Simulation summary

Calculations on the Ge_Al defect in rhombohedral AlMg (R-3m) (substitution level 1/16) with DFT (r2SCAN) yield a DOS near EF (about ±0.4 eV) of 0.410 states/eV per atom.